First-principles data

[DFT (PBEsol)] tetragonal (P42/nmc) HfO2 with N on 3.12% of the anion sites and compensating vacancies on 1.56% of the O sites, clamped to the polar phase's (111) plane at 0% biaxial strain, in its own lowest orientation, Hf32O61N2 cell (remark: not checked against measurements; the tetragonal cell is distorted, and is tetragonal only on average): average high-frequency dielectric constant ε∞ = 5.24
[hybrid DFT (HSE06)] ZnInGaO4 (space group R3m), chromium replacing zinc (Cr_Zn), modeled as ordered, net defect charge +2 e, N↑ − N↓ = 2 (remark: its small supercell probably lowers the symmetry): d(Cr–O) for the 3 closest O atoms = 1.79 Å, Cr–O bond-stretching force constant (3 nearest O neighbours) = 15.2 eV/Å², d(Cr–O) for the 4th nearest O atom = 1.88 Å, Cr–O stretching force constant for the 4th nearest O atom = 6.3 eV/Å², d(Cr–O) for the 5th nearest O atom = 2.20 Å, Cr–O stretching force constant for the 5th nearest O atom = -1.6 eV/Å²
[ωB97M-V//r²SCAN+rVV10] (01-12) facet of InF3, reaction InI2* + F* + HI(g) → InI3* + HF(g) at a top In atom (originally bonded to 6 F), 1.17 nm² slab cell (remark: not checked against measurements; a state may be metastable): reaction energy of the ligand's uptake = 0.06 eV
[DFT (r2SCAN)] a-In–Ga–Zn–O with cation ratio In:Ga:Zn = 1:1:2, O atom (bonded to 2 Ga and 1 Zn; 2.62 Å from the defect) at interstitial H (charge -1; as a hydroxyl; nearest metals Zn at 2.5 Å, Zn at 2.6 Å, Ga at 2.9 Å, In at 3.4 Å and Ga at 3.5 Å) (remark: not checked against measurements; a learned potential made the glass; metals trap two of the electrons, and in HSE06 such forms are almost never as stable as charge +1; without the cell's charged background, about 0.2 eV higher per unit of positive charge; with the core hole its sign may differ): ΔEB(O 1s, initial state) with respect to the pristine-film O average = -0.17 eV, initial-state ΔBE(O 1s) vs. the same atom without the defect = 0.07 eV
[PBEsol ΔSCF on r²SCAN+rVV10 geometries] bare RuAl(110), Al atom (in CH3AlCl; bonded to C and Cl, and to 2 Ru of the surface) of reacted AlMeCl2 (split into CH3AlCl (on Ru) and Cl (on Al and Ru)), coverage 1.00 per nm² (remark: not checked against measurements; other products may be lower): core-level Al 2p3/2 binding-energy shift (relative to Al bonded to C and 2 Cl in gaseous AlMeCl2, after adding the adsorbate-free surface's work function) = -3.73 eV
[DFT (PBEsol)] pristine Cu(111) slab, band of the antisymmetric Hf-Cl stretch of Cl bonded to Hf (2 modes per cell) at the reacting site after the step HfCl4 → HfCl3* + Cl*, 0.9 nm² per periodic cell (remark: the product may have lower forms): mean internuclear distance r of the bonds taking part in the stretch = 2.319 Å
[collision-limit rate theory on ωB97M-V//ωB97X-D3(BJ)] gas-phase ligand exchange between TiCl4 and AlH(CH3)2 to form TiHCl3 and Al(CH3)2Cl (remark: not checked against measurements; no saddle was found, and the real rate may be far lower): upper bound on log10 k_HPL at 100 °C (k in cm³/molecule/s) = -9.5, upper bound on log10 k_HPL at 200 °C (k in cm³/molecule/s) = -9.4, upper bound on log10 k_HPL at 300 °C (k in cm³/molecule/s) = -9.4, upper bound on log10 k_HPL at 400 °C (k in cm³/molecule/s) = -9.4
[r²SCAN on r²SCAN+rVV10 geometries] hydroxylated α-Al2O3(0001) (15.3 bridging OH/nm²), surface O atom (bonded to H and 2 Al, and to Ru of the adsorbate; donating 2 H bonds to O; level with the adsorbate-free surface's top heavy atom; one of 2 alike) beside the adsorbed product of the step O-H* + RuCp2 → O-Ru(C5H5)* + CpH, θ = 0.73 nm⁻² (remark: the product may have lower forms): ground-state Bader charge of O = -1.45 e, final-state Bader charge of O, including the core-hole charge = -0.93 e
[PBEsol ΔSCF on r²SCAN+rVV10 geometries] pristine ruthenium (0001) substrate, surface Ru atom (bonded to 9 Ru, and to 2 C of the adsorbate; 0.1 Å above the adsorbate-free surface's top heavy atom) beside intact adsorbed imidazole, θ = 0.99 nm⁻² (remark: its lab check passed, but had no case like this): Ru 3d5/2 BE (vs. EF, one-point calibration to experiment) = 279.70 eV, Ru 3d5/2 binding energy shift relative to the substrate peak = -0.29 eV
[RPA+rSE@PBEsol//r²SCAN+rVV10] H2O adsorbed on amorphous SiO2 with 4.1 F per nm², intact molecule, surface coverage 0.69 nm^-2 (remark: not checked against measurements; one small patch, and a learned potential made the glass; the surface is metastable, as it has a lower form): adsorbate binding energy Eb (more negative = stronger binding) = -0.35 eV
[r²SCAN + defect scattering theory] W (space group Im-3m), nickel on a lattice site (Ni_W): residual resistivity increase per at.% of defects, dilute limit = 7.92 μΩ cm per at.%
[r²SCAN+rVV10] C on S's site in free-standing monolayer 1T-SnS2 (remark: such values missed their lab check): (0/-) acceptor level above the valence band = 1.37 eV, (0/-) acceptor level below the conduction band = 0.59 eV, ε(0/-1) − E_vac = -5.75 eV